Computed values

ωB97M-V//r2SCAN+rVV10 gives the reaction Ru(tmm)(CO)3 → Ru(tmm)(CO)2* + CO (Ru(tmm)(CO)3 = tricarbonyl(trimethylenemethane)ruthenium) at a full inhibitor layer of (dimethylamino)trimethylsilane (bound by SiMe3(NMe2) + H* → SiC3H9* + C2H7N; 2.7 per nm²) on amorphous Al₂O₃ film surface with an areal OH density of 7.2/nm² (in-plane cell area 1.11 nm²) (remark: not checked against measurements; a higher saddle may lie on the way; from a constrained structure, not a true saddle; one patch of a glass that a learned potential made; the slab has a lower form) a ΔE‡ relative to the separated reactants of 2.12 eV, a surface reaction barrier starting from the adsorbed state of 2.83 eV and a shift of the transition-state energy by the inhibitor, inhibited less uninhibited surface, each at its best site of 1.41 eV.
r2SCAN+rVV10//rev-vdW-DF2 gives cyclo[CH₂CH₂CH₂CH₂CHCH]_ads → cyclo[CH₂CH₂CH₂CHCHCH]_ads + H_ads at the iridium (211) surface (remark: not checked against measurements) a reaction energy with each species adsorbed separately of -1.04 eV.